formula, symmetry, functional, result
SnRhRu2Sc4, R-3m, r²SCAN, E_f -0.7 eV/atom
Nb2RaCs2O7, C2/m, r2SCAN shifted to the HSE06 gap, refractive index at 589 nm for light polarized almost perpendicular to the bc plane 2.03; real part of the refractive index for E ∥ b at 589 nm 2.10; principal index of refraction at λ = 589 nm with vibration direction 9° from c 2.16